Simulation summary

Task: estimate the HSE06 result for the (Ti$_\text{Mg}$–Vac$_\text{Mg}$) defect complex in MgO (magnesium oxide) (-2 charge state, total spin 1, close to C2v).
Answer: spin population summed over all Mg atoms 0.07 electrons, spin population summed over all O atoms 0.25 electrons and spin population summed over all Ti atoms 1.68 electrons